First-principles data

ZnMe2 adsorbed on Si(100)-(2×1), with one Cl on each dimer atom, coverage 0.85 per nm², intact | r2SCAN+rVV10 (remark: at best metastable, as a reacted form is lower in r2SCAN+rVV10) | shortest non-bonded adsorbate Zn to surface Cl distance: 3.31 Å